Calculated properties

Calculations on orthorhombic K<sub>2</sub>TaNbO<sub>6</sub> (Imm2, orthorhombic) ((010) biaxial strain, ε = +2%) with r2SCAN yield a static k value of 34. Experimentally, KTa0.50Nb0.50O3 (alloy) has a static permittivity of 290 (at 12.5 GHz, 350 nm film on R-plane sapphire, resonant cavity). With HSE06+D3(BJ), we obtain for patrónite (vanadium tetrasulfide) a computed direct gap E<sub>g</sub>,dir of 1.617 eV. In the lab, it shows a band gap of 1.0 eV (approximate). Calculations on InAlSb2 (R3m) (-0.8% uniaxial strain along [11-20]) with vdW-DF3-opt1 yield a computed E<sub>gap</sub> of 0.2 eV. Calculations on ordered AgAlS0.5Te0.5Se (C2, monoclinic) (+1% biaxial strain in the (001) plane, other dimensions held) with HSE06 yield a computed direct gap E<sub>g</sub>,dir of 2.252 eV.